DFT results

* *SiCl3CH3 → *SiCl2CH3 + *Cl on Mo3Si(110) (Si-terminated): optB88-vdW//rev-vdW-DF2 (remark: the same calculation in rev-vdW-DF2 missed its lab check) activation energy (Ea) relative to the adsorbed reactant state 0.40 eV, transition-state energy referenced to the vapor-phase reactant -0.18 eV
* CF4* dissociation to CF3* + F* at the (111) surface of rhodium: RPBE//rev-vdW-DF2 activation energy (Ea) relative to the adsorbed reactant state 2.18 eV, transition-state energy referenced to the vapor-phase reactant 2.26 eV
* dissociation of adsorbed Mo(NH3)I into adsorbed Mo(NH3) and I on Mo/N-terminated β-Mo2N(001): RPBE//rev-vdW-DF2 activation energy (Ea) relative to the adsorbed reactant state 0.04 eV
* the reaction SiH3I* → SiH2I* + H* on Si-terminated NiSi2(111): RPBE//rev-vdW-DF2 (remark: the reactant is unbound in this method, so this means little) activation energy (Ea) relative to the adsorbed reactant state 0.60 eV
* the reaction Ti(CH3NCH2)* → Ti* + CH3NCH2* on Si-terminated C49-TiSi2(021) (axes a < c < b): r2SCAN+rVV10//rev-vdW-DF2 (remark: the same calculation in rev-vdW-DF2 missed its lab check; the surface itself rearranges) activation energy (Ea) relative to the adsorbed reactant state 1.26 eV
* CF3* dissociation to CF2* + F* at the (0001) surface of ruthenium: RPBE//rev-vdW-DF2 activation energy (Ea) relative to the adsorbed reactant state 0.14 eV
* reaction Al(dmap)I2* → AlI2* + dmap* on Al/Ni-terminated NiAl(110), dmap: 1-dimethylamino-2-propoxide: RPBE//rev-vdW-DF2 (remark: a bond is so stretched that an adsorbate may be little more than its pieces; the barrier may be far too high, as the path may not begin at the reactant's lowest pose; DFT didn't follow the whole path; the reactant is unbound in this method, so this means little) activation energy (Ea) relative to the adsorbed reactant state 0.70 eV
* loss of fluorine from Al(CH3CH(CH2)CH3)3F* to form Al(CH3CH(CH2)CH3)3* and F* on aluminum-terminated RuAl(100): RPBE//rev-vdW-DF2 (remark: only an estimate, as no saddle converged; the top lies below the separated reactants or products) activation energy (Ea) relative to the adsorbed reactant state 0.35 eV